crystal; space group; theory; energy separation to the next valence band of the same spin [eV]
Sr₃FeMoO₇; I4mm; r²SCAN+U; 1.07
Gd2Si2O7; P41212; r2SCAN; 0.00